DFT results

When an In atom (bonded to 6 O; 3.56 Å from the defect) at interstitial H (charge -1; as H on metal; nearest metals Zn at 1.7 Å, In at 1.9 Å, Zn at 2.4 Å, In at 3.1 Å and Ga at 3.5 Å) in glassy InGaZnO4 is calculated with HSE06 on r2SCAN geometries (remark: such values missed their lab check, which had only other elements; a learned potential made the glass; usually not the lowest form at this charge; the sign means little, as η is near 1), the ¹¹⁵In nuclear quadrupole coupling constant (C_Q) is -160 MHz.